Formula  Space group  System  Method  Average nearest-neighbor distance ⟨d_NN⟩ [Å]  Vertical distance between the film's topmost and bottommost nuclei [Å]  Minimum interatomic distance [Å]
Fr₂PoCl₄Br₂(100) slab  I4/mmm  7.7 Å slab  HSE  2.888  7.428  2.562